Calculated properties

Task: estimate the harmonic transition-state theory on RPBE//rev-vdW-DF2 result for the reaction of adsorbed HI with adsorbed Cl to give adsorbed HCl and adsorbed I on Mo(110) pre-covered with 8.9 Cl atoms per nm² (periodic surface cell of 1.12 square nanometres).
Answer: log10 of the forward rate constant in s⁻¹ at 200 °C, per site at unit coverages 2.5, log10 of the forward rate constant in s⁻¹ at 300 °C, per site at unit coverages 4.1 and log10 of the forward rate constant in s⁻¹ at 400 °C, per site at unit coverages 5.3

Q: What does harmonic transition-state theory on optB88-vdW//rev-vdW-DF2 give for the reaction CH3C(CH)CHC(CH3)CH2O* + O* → CH3C(C)CHC(CH3)CH2O* + OH* on Ru(0001) (remark: the same calculation in rev-vdW-DF2 missed its lab check on barriers)?
A: The log10 of the forward rate constant in s⁻¹ at 200 °C, per site at unit coverages is -1.2, the log10 of the forward rate constant in s⁻¹ at 300 °C, per site at unit coverages is 1.4, the log10 of the forward rate constant in s⁻¹ at 400 °C, per site at unit coverages is 3.2 and the common logarithm of the rate constant of the back reaction in s⁻¹ per site, at 300 °C and unit coverages is 3.9.